compound & symmetry & case & method & remark & result \\
\hline
GaNbSe$_{4}$ & P2/m & (100)-plane biaxial strain: -0.8% & PBEsol & - & theoretical band gap 0.00 eV \\
ReLi$_{2}$Cl$_{6}$ & R-3 & - & r²SCAN+rVV10 & not the ground state; doubtful & electron effective mass 2.32 m_0 \\